Formula & Symmetry & Theory & Result \\
\hline
Pb8Sn2Se6Te3S & Pm, monoclinic & GGA-PBEsol & D_calc 7.928 g/cc; avg. NN distance rNN 3.033 Å; lattice constant a 7.521 Å; b lattice parameter 4.359 Å; c-axis lattice parameter 17.96 Å; conventional-cell β 98.08 deg \\
HfZr4Al & Amm2 & r²SCAN & D_calc 7.211 g/cc; avg. NN distance rNN 3.056 Å; lattice constant a 5.045 Å; b lattice parameter 9.529 Å; c-axis lattice parameter 5.464 Å; average distance from Hf to its 12 nearest neighbors 3.134 Å \\